Computed values

## elpasolite Cs2KGaF6, +3% uniaxial strain along [001], other dimensions held
HSE06 results
theoretical min. direct gap: 8.295 eV
energy difference ΔE with respect to the unstrained lattice: 2.450 meV/atom
uniaxial normal stress (compression negative): 1.632 GPa